DFT results

Calculations on monoclinic Cu2HgSiS3Se (Cm) with MACE-MPA-0 (machine-learned potential) yield a G_VRH of 22.81 GPa, an E_VRH of 61.30 GPa, a VRH Poisson's ratio of 0.344, a polycrystalline P-wave velocity of 4.237 km/s, a shear sound speed (polycrystalline) of 2.068 km/s and a Debye temperature from elastic constants of 252.1 K.

With PET-OMat-S (machine-learned potential), we obtain for orthorhombic V3IrRh (Cmmm) a cell volume per atom of 14 Å³/atom.

With r2SCAN meta-GGA, we obtain for Pb3GeO8 (P2) a calculated Eg of 0.0 eV.

With HSE06 hybrid DFT, we obtain for rhombohedral Sc4CoPd2Zn (R-3m) a formation enthalpy of -0.6 eV per atom.

With PET-OMat-S (machine-learned potential), we obtain for rhombohedral Mg2Ni3As (R-3m) a cell volume per atom of 14 Å³/atom.

Calculations on monoclinic Zn2GaAl (C2/m) (+2.4% biaxial strain in the (001) plane, other dimensions held) with HSE06 hybrid DFT (remark: doubtful: it relaxed to a cell whose proportions differ from the given one's by over 8%) yield a calculated Eg of 0.0 eV.

Calculations on cubic SnS2 (Fd-3m) (at 3 GPa) with GLLB-SC yield a calculated Eg^dir of 2.440 eV. Experiment gives SnS2 (CdI2 type, P-3m1) at ambient pressure a smallest direct gap of 2.88 eV (single crystal, forbidden direct transitions, optical absorption).

Calculations on Mg5PdIn (P4/mmm) with HSEsol yield a cell volume per atom of 21 Å³/atom.